defect chalcopyrite ZnGa2S4 in I-4 by r²SCANh → volume 20.9 Å³/atom